Simulation summary

Compound	Symmetry	System	Method	Coherence fraction κC/(κP + κC) at 300 K from r2SCAN BTE calculations with one element's mass modified [%]	Relative weight of four-phonon processes in the scattering of heat-conducting phonons at 300 K after changing the mass of one atomic species (r2SCAN Boltzmann transport) [%]	Λ50 at 300 K (phonon BTE, r2SCAN, mass of one element changed) [nm]	κph,a (300 K, r2SCAN BTE, modified mass for one atomic species) [W/m-K]	r2SCAN lattice thermal conductivity κ_lat in the b direction at 300 K from the Boltzmann transport equation with one element's mass altered [W/m-K]	Lattice thermal conductivity along the c axis at 300 K (BTE, r2SCAN, one element's mass modified) [W/m-K]
calcium tantalum oxide (CaTa₂O₄)	No. 57	temperature: 300, mass of: Ta, mass: 92.9	Boltzmann equation in r2SCAN, with Ta's mass set to 92.9	1.29	2.9	67.2	37.19	11.58	33.40
chalcopyrite beryllium silicon nitride	-	temperature: 300, grain: 20, mass of: Be, mass: 28.1	Boltzmann equation in r2SCAN, with Be's mass set to 28.1	0.43	2.1	147.1	93.92	93.92	111.75